Computed values

Compound, Space group, Case, Functional, Result, experimental value
LaAuIn5, P4/mmm, -, r2SCAN, "ρab (phonon-limited, 300 K) 19.40 μΩ cm; phonon contribution to the c-axis resistivity at 300 K 31.46 μΩ cm; λe-ph 0.503; electronic mean free path ℓ at 300 K 7.642 nm", -
CaAuGaAl2, I4mm, -, r2SCAN, "ρab (phonon-limited, 300 K) 11.12 μΩ cm; phonon contribution to the c-axis resistivity at 300 K 11.48 μΩ cm; λe-ph 0.302; electronic mean free path ℓ at 300 K 13.81 nm", -
HfTiNS, #160, -, r2SCAN, "ρab (phonon-limited, 300 K) 40.18 μΩ cm; phonon contribution to the c-axis resistivity at 300 K 36.34 μΩ cm; λe-ph 0.874; electronic mean free path ℓ at 300 K 2.608 nm", -
VB, I41/amd, -, r2SCAN, "ρab (phonon-limited, 300 K) 13.72 μΩ cm; phonon contribution to the c-axis resistivity at 300 K 12.46 μΩ cm; λe-ph 0.233; electronic mean free path ℓ at 300 K 11.07 nm", "VB (Cmcm): resistivity 35 μΩ cm (approximate); VB (CrB type, Cmcm): resistivity 35 μΩ cm"
Ta2Nb2CN, #156, -, r2SCAN, "ρab (phonon-limited, 300 K) 22.50 μΩ cm; phonon contribution to the c-axis resistivity at 300 K 16.35 μΩ cm; λe-ph 0.505; electronic mean free path ℓ at 300 K 6.306 nm", -
Hf2BSe, #160, in the Hf2CSe lattice, PBEsol, "ρab (phonon-limited, 300 K) 23.98 μΩ cm; phonon contribution to the c-axis resistivity at 300 K 49.85 μΩ cm; λe-ph 0.398; electronic mean free path ℓ at 300 K 5.520 nm", -
TiTaRu4Al2, #123, -, r2SCAN, "ρab (phonon-limited, 300 K) 21.35 μΩ cm; phonon contribution to the c-axis resistivity at 300 K 22.19 μΩ cm; λe-ph 0.286; electronic mean free path ℓ at 300 K 7.093 nm", -
BaMg2AgGe, #107, -, PBEsol, "ρab (phonon-limited, 300 K) 21.71 μΩ cm; phonon contribution to the c-axis resistivity at 300 K 17.11 μΩ cm; λe-ph 0.272; electronic mean free path ℓ at 300 K 9.706 nm", -
Cu3Te2, #99, -, PBEsol, "ρab (phonon-limited, 300 K) 21.79 μΩ cm; phonon contribution to the c-axis resistivity at 300 K 31.24 μΩ cm; λe-ph 0.308; electronic mean free path ℓ at 300 K 8.136 nm", -
Sc2GeSe, #166, in the Sc2GeS lattice, PBEsol, "ρab (phonon-limited, 300 K) 19.57 μΩ cm; phonon contribution to the c-axis resistivity at 300 K 25.04 μΩ cm; λe-ph 0.175; electronic mean free path ℓ at 300 K 14.48 nm", -
YCu2Si, P63/mmc, -, r2SCAN, "ρab (phonon-limited, 300 K) 20.21 μΩ cm; phonon contribution to the c-axis resistivity at 300 K 61.86 μΩ cm; λe-ph 0.750; electronic mean free path ℓ at 300 K 6.669 nm", -
Ti4RuCu, P4/mmm, -, r2SCAN, "ρab (phonon-limited, 300 K) 17.91 μΩ cm; phonon contribution to the c-axis resistivity at 300 K 51.11 μΩ cm; λe-ph 0.303; electronic mean free path ℓ at 300 K 6.354 nm", -
La2CuGeAl6, #99, -, r2SCAN, "ρab (phonon-limited, 300 K) 44.14 μΩ cm; phonon contribution to the c-axis resistivity at 300 K 30.70 μΩ cm; λe-ph 0.389; electronic mean free path ℓ at 300 K 5.936 nm", -
ZrAlC2, #123, -, PBEsol, "ρab (phonon-limited, 300 K) 39.09 μΩ cm; phonon contribution to the c-axis resistivity at 300 K 14.49 μΩ cm; λe-ph 0.893; electronic mean free path ℓ at 300 K 4.273 nm; lowest optical phonon frequency at Γ (imaginary shown as negative) 79.88 cm-1", -
V2Zn2C, #166, -, r2SCAN, "ρab (phonon-limited, 300 K) 55.93 μΩ cm; phonon contribution to the c-axis resistivity at 300 K 59.91 μΩ cm; λe-ph 0.449; electronic mean free path ℓ at 300 K 3.514 nm", -
Ta2W2CN3, #156, -, r2SCAN, "ρab (phonon-limited, 300 K) 48.83 μΩ cm; phonon contribution to the c-axis resistivity at 300 K 113.4 μΩ cm; λe-ph 0.642; electronic mean free path ℓ at 300 K 4.410 nm", -